Simulation summary

Calculations on the unimolecular decomposition of WSCl$_{3}$(g) to WCl$_{3}$(g) and S(g) with ωB97M-V//ωB97X-D3(BJ) (remark: not checked against measurements) yield a bond dissociation energy at 0 K of 4.76 eV.
With r2SCAN meta-GGA, we obtain for niobium at the sigma-3 (110) CSL twist boundary of body-centred cubic Mo (most compressed Mo substitutional site, solute coverage 1/0.84 nm⁻²) (remark: this method missed its lab check) a segregation energy from a substitutional site in bulk Mo (negative if bound) of 0.08 eV.
Calculations on Lu-substituted wurtzite GaN (8.33% cation-site substitution) ((0001) film, in-plane biaxial strain +2%, a single quasi-random Ga$_{44}$Lu$_{4}$N$_{48}$ configuration, best (lowest) unconstrained path found for reversing P in 48 f.u.) with r2SCAN+rVV10 yield a volume per cation site (at the transition state) of 24.29 Å³, a c/a ratio (at the transition state) of 1.581 and a computed band gap (at the transition state) of 1.94 eV.
Calculations on Ba-doped polar orthorhombic ZrO$_{2}$ (Pca2₁) with Ba on 3.12% of cation sites and charge-compensating vacancies on 1.56% of O sites (film orientation (111), biaxial strain -1%, alloy model: one Zr$_{31}$BaO$_{63}$ SQS, domain state: single, tensor axes: 1 = long axis, 3 = P direction from the fluorite reference) with r2SCAN+rVV10 (remark: not checked against measurements) yield an elastic constant C44 of 87 GPa, an elastic constant C55 of 89 GPa and an elastic constant C66 of 119 GPa.
Calculations on zinc-blende GaSb with r2SCAN meta-GGA yield a distance from Ga to Sb (the 4 nearest Sb) of 2.66 Å and a stretching force constant between Ga and Sb (the 4 nearest Sb) of 5.1 eV/Å².
With ωB97X-D3(BJ), we obtain for gaseous Mo(PhEt)⁺ (doublet, cation of: (ethylbenzene)molybdenum) a zero-point energy of 4.339 eV.
Calculations on a free pair of neutral helium and calcium atoms (lowest state found, impact parameter b = 0, vs. E$_{cm}$) with scalar-relativistic LDA (remark: not checked against measurements) yield a distance of closest approach (at 1000 eV) of 0.2019 Å and a distance of closest approach (at 3000 eV) of 0.1026 Å.
Calculations on the first transition state encountered when liquid water cleaves the Si-O bond of Si(OH)$_{3}$-OSiH$_{3}$ (a cluster representing SiO$_{2}$) (2 further explicit waters, in pure water, associative path; at this point: Si-O forms) with B3LYP-D4/C-PCM yield a Si-O distance (bond to the leaving group) of 1.676 Å, a magnitude of the imaginary frequency of 104 cm-1, a Si-O distance (forming bond) of 2.220 Å and an angle between the forming bond and the bond to the leaving group of 178 degrees.
With r2SCAN+rVV10, we obtain for the reaction O-Hf(C5H5)(NMe2)2* + H2O + H2O → O-Hf(C5H5)(NMe2)(OH)* + HNMe2 + H2O (co-reactant's ligand exchange; following O-H* + HfCp(NMe2)3 → O-Hf(C5H5)(NMe2)2* + HNMe2; the grafted Hf is bonded to one O of the surface) on α-cristobalite SiO$_{2}$(101) with 4.9 Q3 silanols (single Si-OH) per nm² (A = 1.63 nm² per surface cell) a lower bound on the transition state's imaginary frequency of 383 cm-1.
Calculations on one Ga atom on free-standing pristine graphene with rev-vdW-DF2 on r2SCAN+rVV10 geometries (remark: not checked against measurements) yield a barrier to pass through the sheet from where it lands of 9.78 eV.
Calculations on hydrogen transfer from adsorbed Ta(NH$_{3}$)Br$_{2}$ to the N-terminated ε-TaN(10$\bar{1}$1) surface to form adsorbed Ta(NH$_{2}$)Br$_{2}$ with rev-vdW-DF2 (remark: this method puts whole depositions too far uphill) yield a reaction energy (each species adsorbed separately) of -1.27 eV.
Calculations on an O atom (bonded to 1 In, 1 Ga and 1 Zn; 2.76 Å from the defect) at an O vacancy holding two H (charge +2; as one H on metal and a hydroxyl; the missing O was bonded to 3 Ga; nearest metals Ga at 1.8 Å, Ga at 2.4 Å, Ga at 2.8 Å, Ga at 2.9 Å and Ga at 3.1 Å) in amorphous In-Ga-Zn-O (In:Ga:Zn = 1:4:1) with HSE06 on r2SCAN geometries (remark: such values missed their lab check; a learned potential made the glass) yield a quadrupole coupling C_Q of ¹⁷O of 5.85 MHz.
Calculations on alpha-La$_{3}$Al$_{11}$ (r2SCAN-optimized geometry with lattice parameters a < b < c) with LAK yield a ballistic conductance per area (across the (001) plane) of 0.289 ×10¹⁵ S/m², a ballistic conductance per area (across the (100) plane) of 0.272 ×10¹⁵ S/m², a ballistic conductance per area (across the (010) plane) of 0.289 ×10¹⁵ S/m², a ballistic conductance per area (across the (110) plane) of 0.278 ×10¹⁵ S/m², a ballistic conductance per area (across the (101) plane) of 0.274 ×10¹⁵ S/m² and a ballistic conductance per area (across the (011) plane) of 0.295 ×10¹⁵ S/m².
With ωB97M-V/C-PCM//B3LYP-D4, we obtain for hydrolysis of SiF$_{3}$–OSiH$_{3}$ (a cluster mimicking SiO$_{2}$) at the Si–O bond promoted by H$_{2}$SO$_{4}$(aq) (associative mechanism, 3 additional explicit waters, preformed etchant complex at 1 mol/L) (remark: this method missed its lab check) a Gibbs energy of the reactant complex relative to the separated reactants (25 °C) of 28.6 kJ/mol, a Gibbs energy of the first transition state relative to the separated reactants (Si-O forms, 25 °C) of 53.7 kJ/mol, a Gibbs energy of the first intermediate relative to the separated reactants (adduct, 25 °C) of 38.6 kJ/mol, a Gibbs energy of the second intermediate relative to the separated reactants (adduct, 25 °C) of 50.9 kJ/mol, a Gibbs energy of the third transition state relative to the separated reactants (H transfer, 25 °C) of 54.8 kJ/mol and a Gibbs energy of the third intermediate relative to the separated reactants (adduct, 25 °C) of 39.5 kJ/mol.
Calculations on Zn segregant at the N-terminated Cu(111)/WC-type TaN(0001) coincidence interface (solute coverage 1 atom per 0.66 nm², 4:3 coincidence cell, 30° rotation, TaN strained -0.6% and -0.6%) with r2SCAN meta-GGA (remark: not checked against measurements; an idealized interface, with no sites tried inside the TaN; the fracture surfaces are metastable) yield a free-surface segregation energy from a substitutional site in bulk Cu (negative if bound) (solute on the TaN fracture surface) of 0.14 eV.
With RPBE on r2SCAN geometries, we obtain for Cd substituting for Cu at an intrinsic stacking fault (ISF) on (111) in Cu [#225] (remark: not checked against measurements) a segregation energy (on the site nearest the fault plane, negative if bound) of -0.032 eV.
Calculations on the electron-induced dipolar dissociation of gaseous ReOBr into Br⁻ and ReO⁺ with CCSD(T)//ωB97X-D3(BJ) (remark: not checked against measurements; some of this molecule's thresholds have a large triples correction; a ground state's spin is unsure) yield a thermochemical threshold energy at 0 K of 9.23 eV.
With r2SCAN+rVV10 on rev-vdW-DF2 geometries, we obtain for an ordered monolayer of the thiol C4H10S (R-SH → RS* + H*, R = butyl, H* on a surface anion) on clean Cu$_{2}$O(111) surface (3.23 × 10¹⁴ molecules/cm², 1 per cell) (remark: not checked against measurements; a non-stoichiometric surface may be more stable; includes a rearrangement of the surface) a reaction energy per molecule (from the uncoated surface and the gas, negative if favourable) of -2.18 eV.
With r2SCAN meta-GGA, we obtain for polar orthorhombic (Pca21) Hf0.5Zr0.5O2 with Sc on 12.5% of the cation sites and compensating vacancies on 3.12% of the O sites ((001) film at 0% biaxial strain, one quasi-random Hf14Zr14Sc4O62 cell) (remark: not checked against measurements) a lattice constant a of 5.235 Å, a lattice constant b of 5.054 Å and a lattice constant c of 5.096 Å.
Calculations on a carbon–carbon defect pair (C$_{Al}$–C$_{O}$) in α-Al$_{2}$O$_{3}$ (charge +3, C1 symmetry, atom: the defect's C with the shorter distance to its nearest O, with 3 O and 1 C as neighbours) with r2SCAN meta-GGA (remark: the structure may be metastable in r2SCAN) yield an on-site force constant (stiffest axis, with all other atoms held) of 57.2 eV/Å², an on-site force constant (middle axis, with all other atoms held) of 42.7 eV/Å² and an on-site force constant (softest axis, with all other atoms held) of 23.6 eV/Å².
With LAK on r2SCAN geometries, we obtain for a Ga atom (bonded to 4 O; 3.10 Å from the defect) at interstitial H (charge +1; as a hydroxyl; nearest metals Zn at 2.5 Å, Zn at 2.5 Å, In at 2.6 Å, Zn at 2.7 Å and In at 2.7 Å) in amorphous In-Ga-Zn oxide (In:Ga:Zn = 1:1:4) (remark: such values missed their lab check; a learned potential made the glass; includes a lasting rearrangement of the glass) a quadrupole coupling C_Q of ⁷¹Ga of 9.7 MHz.
With binary-encounter-Bethe (BEB) theory on Hartree-Fock orbitals with an ωB97M-V threshold, we obtain for gaseous Hf(NCO)3 (name: tris(isocyanato)hafnium) (remark: not checked against measurements; Hartree-Fock's electronic state may differ from DFT's) an electron-impact ionization rate coefficient (Maxwellian electrons, kT = 2 eV) of 4.4e-16 m³/s, an electron-impact ionization rate coefficient (Maxwellian electrons, kT = 3 eV) of 2.8e-15 m³/s, an electron-impact ionization rate coefficient (Maxwellian electrons, kT = 5 eV) of 1.7e-14 m³/s and an electron-impact ionization rate coefficient (Maxwellian electrons, kT = 10 eV) of 9.1e-14 m³/s.
With r2SCAN meta-GGA, we obtain for a Ga atom (bonded to 5 O; 3.72 Å from the defect) at interstitial H (charge -1; as H on metal; nearest metals Ga at 1.5 Å, Ga at 2.9 Å, Ga at 2.9 Å, Ga at 3.0 Å and Ga at 3.0 Å) in a-Ga$_{2}$O$_{3}$ (remark: not checked against measurements; a learned potential made the glass; usually not the lowest form at this charge; includes a lasting rearrangement of the glass; without the cell's charged background, about 0.2 eV higher per unit of positive charge; with the core hole its sign may differ) an initial-state Ga 1s binding-energy shift (relative to its element's mean in the defect-free film) of 0.41 eV and an initial-state Ga 1s binding-energy shift (relative to the same atom without the defect) of 0.09 eV.
With HSE06-D3//r2SCAN+rVV10, we obtain for AlMe2Cl adsorbed on bare rutile SnO2(110) (non-dissociative adsorption, θ = 0.78 nm⁻²) (remark: not checked against measurements; depends on the slab's thickness; at best metastable, as a reacted form is lower in r2SCAN+rVV10) an adsorption energy (against half a free [AlMe2Cl]2 molecule) of -2.35 eV.